| formula | symmetry | system | functional | Tc (isotropic Migdal–Eliashberg) [K] |
|---|---|---|---|---|
| Zr2Nb3MoB12 | P6/mmm, No. 191 | spin-orbit: if heavy | isotropic Eliashberg theory in r2SCAN | 10.3 |